formula, symmetry, system, functional, remark, result
TiSnSe₄, -, "sheet, +1% equibiaxial in-plane strain", LDA (VWN), doubtful, density of states within about 0.2 eV of the Fermi level 0.221 states/eV per atom
CoPtNi₆Si₄, "Pm, #6", [010] axis strained uniaxially by -0.8%, MACE-MPA-0 (machine-learned potential), -, "energy relative to the unstrained cell 0.459 meV/atom; uniaxial stress, positive in tension -1.587 GPa"
Zn₄VN₄, "P4̄3m, #215", at p = 5 GPa, DFT (PBEsol), -, density of states within about 0.2 eV of the Fermi level 0.357 states/eV per atom; spin polarisation near the Fermi level 71.89 %; largest spin moment on one atom 0.851 μB
InAlPSb, "Pmm2, #25", -, r2SCAN meta-GGA, -, lattice constant a 4.212 Å; lattice constant b 4.285 Å; lattice constant c 6.040 Å; density 4.486 g/cm³; mean distance to the nearest neighbour 2.530 Å; shortest distance from In to its first shell of neighbours 2.594 Å